Formula  Symmetry  Method  Average volume per atom [A^3/atom]
monoclinic CuCo5  C2/m  PBEsol  10.5